Task: estimate the r2SCAN meta-GGA result for Ge4STe3 (Pm) (remark: doubtful).
Answer: electron band mass 0.22 m_e

Q: What does AM05 give for ScInGaN₃ (P3m1)?
A: The electron band mass is 0.37 m_e.

Q: What does AM05 give for BaSrHf₂O₆ (P4/mmm) (+2% uniaxial strain along [001])?
A: The electron band mass is 0.47 m_e.

Q: What does DFT (PBEsol) give for CdZnSn₂O₆ (R3) (+1.5% uniaxial strain along [0001])?
A: The electron band mass is 0.18 m_e.

Task: estimate the DFT (PBE) result for Ca₂WMoO₈ (C2) (-0.5% biaxial strain in the (010) plane) (remark: doubtful).
Answer: electron band mass 3.78 m_e

Q: What does GLLB-SC give for ZrCl4 (P2/c) (remark: doubtful)?
A: The electron band mass is 2.87 m_e.

Task: estimate the r2SCAN meta-GGA result for Sr₂BiTaO₆ (Pmm2) (at 2 GPa) (remark: doubtful).
Answer: electron band mass 2.66 m_e

Task: estimate the DFT (PBE) result for HfZr₂TiO₈ (Pm) (+3% biaxial strain in the (001) plane, other dimensions held).
Answer: electron band mass 1.36 m_e

Q: What does DFT (PBE) give for ScGaN2 (R-3m) (+0.75% uniaxial strain along [0001])?
A: The electron band mass is 0.51 m_e.

Q: What does DFT (PBEsol) give for rhombohedral aluminium carbide (R3̄m)?
A: The electron band mass is 0.34 m_e.

Task: estimate the DFT-LDA result for YScAlN₃ (Cm) (+1% uniaxial strain along [010]) (remark: doubtful: the gap is so narrow that the bands may be inverted).
Answer: electron band mass 0.29 m_e

Task: estimate the DFT (PBEsol) result for Ba2ZrSnO6 (P4/mmm).
Answer: electron band mass 0.31 m_e